Simulation summary

With r²SCAN, we obtain for CaAg5In (I-4m2) a modulus of elasticity in shear of 21 GPa and an elastic modulus (E) of 57 GPa.
Calculations on Tb2PbTe (I41/amd) with r2SCAN+rVV10 yield a volume of 29.9 Å³/atom.
With r²SCAN, we obtain for a (118)-oriented surface of Ti$_4$AlGe$_7$ (I$\bar{4}$m2) a surface energy of 1.32 J/m^2.
With r2SCAN+rVV10, we obtain for double perovskite Ba$_2$ScNbO$_6$ a ρ$_{calc}$ of 6.09 g/cc, an E$_{compound}$ − E$_{competing}$ phases of -93 meV/atom and an atomization energy per atom of 6.73 eV/atom.
Calculations on Y$_2$Cu$_2$Ag (Cmmm) with r²SCAN yield a ρ$_{calc}$ of 6.73 g/cc, an E$_{compound}$ − E$_{competing}$ phases of 7 meV/atom, an atomization energy per atom of 4.05 eV/atom and a D(E$_F$) of 0.67 per eV per atom.
Calculations on Fe3Pd4 (I4/mmm) with r²SCAN yield a surface energy weighted by Wulff facet area fractions of 1.73 J/m^2, a largest {hkl} Wulff area fraction of 37 %, a Wulff shape flatness of 1.22, an elongation of the equilibrium crystal shape of 1, a Wulff shape sphericity Ψ of 0.95 and a 5 nm particle formation energy of 0.056 eV/atom.
With r²SCAN, we obtain for a (100)-oriented surface of La$_2$Cu$_5$Ga$_3$ (Ibam) a surface energy of 1.23 J/m^2.
With r²SCAN, we obtain for Fe3Rh (P63/mmc) a volume of 12.9 Å³/atom.
With r2SCAN+rVV10, we obtain for Ag16PtSn7Te16Se8 (Pm) a formation enthalpy of -0.13 eV/atom.
With RPBE, we obtain for a (112)-oriented surface of TiCo$_2$B$_4$ (Immm) (remark: on (112), nearest to Co) a DFT-RPBE H$_2$ dissociation barrier starting from the gas-phase molecule of 0.12 eV.
Calculations on Gd$_2$WO$_6$ (P2$_1$2$_1$2$_1$) with r2SCAN, with HSE06's ε∞ yield an ε$_s$ of 19.0.
With r²SCAN, we obtain for the (010) surface of MgCd7In16Br32 (C2/m) a surface energy of 0.14 J/m^2.
With r²SCAN, we obtain for TiCoGa (P-62m) a calculated band gap of 0.00 eV.
Calculations on Be$_8$PbSi$_8$Sb$_{15}$ (C2) with GGA-PBEsol yield a magnetic moment of 0.00 μB per atom.
With r2SCAN+rVV10, we obtain for La$_6$BiS$_4$ (Cmcm) a volume of 28.2 Å³/atom.
Calculations on Ta27S50 (P1) with r²SCAN yield a magnetic moment of 0.00 μB per atom.